YZn12 (#139); r2SCAN; ΔEf: -0.2 eV/atom
(151) C49 zirconium disilicide surface; r2SCAN; surface energy σ: 1.7 J m-2
Cu(NH3)2(C2N3)2 (#14); rev-vdW-DF2 (remark: the magnetic order is undecided); maximum atomic magnetic moment μ_max: 0.59 μ_B; μ_0M_s: 0.00 T; energy of the lowest non-ferromagnetic order relative to the ferromagnetic state: 0.0 meV per magnetic atom
(110) ordered Cd0.2Zn0.8Te0.8S0.2 surface (#44); r2SCAN; surface energy σ: 0.5 J m-2
Mg2Rh5ZnB2 (#127); r2SCAN; Wulff shape elongation: 1.13; flatness of the equilibrium crystal shape: 1; Wulff area fraction of the main facet family: 35 %; average surface energy of the equilibrium crystal shape: 2.04 J m-2; formation energy of a 5 nm nanoparticle: -0.427 eV/atom; particle sphericity from the Wulff construction: 0.96
Ag2CdSiTe4 (#121); HSE06; ΔEf: -0.3 eV/atom
La2Ni3Ge (#187); r2SCAN; average volume per atom: 20 Å^3/atom
Sr3GaN3 (P63/m); HSE06; calculated VBM–CBM gap: 1.4 eV